DFT results

Crystal; Space group; Case; Method; Result
Sr2SI2; No. 164; -; optB88-vdW; lowest zone-center optical phonon frequency (negative if imaginary) 46.87 1/cm
WSe3; Im-3; -3% biaxial strain in the (001) plane, other dimensions held; PBEsol; lowest zone-center optical phonon frequency (negative if imaginary) 92.78 1/cm
InAl3P2Sb2; No. 8; -; HSE06; lowest zone-center optical phonon frequency (negative if imaginary) 56.24 1/cm
AlB3P2As2; P3m1; -; HSE06; lowest zone-center optical phonon frequency (negative if imaginary) 72.28 1/cm
KBiSTe; No. 160; -; PET-OMat-S+D3(BJ) (machine-learned potential); "lowest zone-center optical phonon frequency (negative if imaginary) 72.60 1/cm; orientation-averaged phonon thermal conductivity at 300 K 1.669 W/mK; lattice thermal conductivity κ_⊥ (normal to c) at 300 K 1.873 W/mK; lattice thermal conductivity κ_L along c at 300 K 1.263 W/mK; κ_l,avg (300 K, no isotope scattering) 1.675 W/mK"
CsLiZnF6; No. 149; under +4.5% shear between [11-20] and [1-100]; PBEsol; lowest zone-center optical phonon frequency (negative if imaginary) 59.72 1/cm
Ba2Rh2Zn; No. 71; -; PBEsol; "lowest zone-center optical phonon frequency (negative if imaginary) 60.29 1/cm; EPC constant λ 0.277; mean free path of electrons at 300 K 9.393 nm"
TaCuAl; No. 129; -; PBEsol; lowest zone-center optical phonon frequency (negative if imaginary) 93.84 1/cm
TiSi5C6; No. 156; -; PET-OMat-S (machine-learned potential); "lowest zone-center optical phonon frequency (negative if imaginary) 96.91 1/cm; orientation-averaged phonon thermal conductivity at 300 K 119.9 W/mK; lattice thermal conductivity κ_⊥ (normal to c) at 300 K 160.2 W/mK; lattice thermal conductivity κ_L along c at 300 K 39.32 W/mK; κ_l,avg (300 K, no isotope scattering) 134.1 W/mK"
Sn2SSe3; No. 164; -; r2SCAN+rVV10; lowest zone-center optical phonon frequency (negative if imaginary) 62.77 1/cm
Cs2PbCl2At2; I4/mmm; at 3 GPa; LDA; lowest zone-center optical phonon frequency (negative if imaginary) 19.49 1/cm
ZrMoNiSi3; No. 38; using the ZrHfNiSi3 cell parameters; MACE-MPA-0 (machine-learned potential); lowest zone-center optical phonon frequency (negative if imaginary) 114.2 1/cm
rutile MoO2; No. 136; under +2.4% shear between [110] and [001]; PBEsol; lowest zone-center optical phonon frequency (negative if imaginary) 145.4 1/cm
In4Se5S; No. 8; under uniaxial strain of -1.2% in the [010] direction; PET-OMat-S+D3(BJ) (machine-learned potential); lowest zone-center optical phonon frequency (negative if imaginary) 19.44 1/cm
SrHSCl; No. 186; -; r2SCAN; "lowest zone-center optical phonon frequency (negative if imaginary) 21.47 1/cm; mean high-frequency relative permittivity 2.704; polarization-averaged long-wavelength refractive index 1.645; birefringence n_∥ − n_⊥ relative to the optic axis -0.087"
BaCaPI; No. 160; -; PET-OMat-S+D3(BJ) (machine-learned potential); "lowest zone-center optical phonon frequency (negative if imaginary) 61.03 1/cm; orientation-averaged phonon thermal conductivity at 300 K 2.108 W/mK; lattice thermal conductivity κ_⊥ (normal to c) at 300 K 2.332 W/mK; lattice thermal conductivity κ_L along c at 300 K 1.658 W/mK; κ_l,avg (300 K, no isotope scattering) 2.114 W/mK"